{"compound": "Hf1 Mo2 Nb1", "space_group": "Fm-3m", "method": "SevenNet-0 (machine-learned potential)", "min. optical phonon freq. at Γ (imag. as negative) [1/cm]": 28.37}